crystal	symmetry	theory	density of states at the Fermi level [per eV per atom]
CuPd14Ta	No. 123	r2SCAN	0.82
NbCo2B2	P21/m	r2SCAN	0.44
Ga3NiCa	No. 63	r2SCAN	0.28
ZnIrNiTa	No. 119	r2SCAN	0.15
Pd2Ca3Sb4	No. 12	r2SCAN+rVV10	0.42
Dy3Os	Pnma	r2SCAN	0.63
TcZnBa2O6	No. 225	r2SCAN	0.44
Ga3Ru3Sc2	No. 47	r2SCAN	0.47